DFT results

Q: What does hybrid DFT (HSE06) give for AgHg2InSe4 [Ama2]?
A: The calculated band gap is 0.0 eV.